{"formula": "Sc4RuInGa2 intermetallic", "sg": "R-3m, No. 166", "xc": "r2SCAN meta-GGA", "E_form [eV per atom]": -0.6}
{"formula": "Pd8Sn2Te (palladium tin telluride)", "sg": "I4/mmm, No. 139", "xc": "r2SCAN meta-GGA", "interband imaginary permittivity ε″ at 3 eV": 8.6, "interband imaginary permittivity ε″ at 5 eV": 6.3}
{"formula": "K2Li2SeS", "sg": "P4mm", "xc": "r2SCAN meta-GGA", "n(K 3p) per atom summed over filled states": 6.0, "K 3p-band center vs. VBM (occupied states) [eV]": -13.40, "n(Se 4p) per atom summed over filled states": 5.4, "Se 4p-band center vs. VBM (occupied states) [eV]": -0.93, "n(S 3p) per atom summed over filled states": 5.4, "S 3p-band center vs. VBM (occupied states) [eV]": -1.06}
{"formula": "ScAg2Sn intermetallic", "sg": "Pmmn, No. 59", "xc": "r2SCAN meta-GGA", "N(E_F) with SOC [per eV per atom]": 0.39}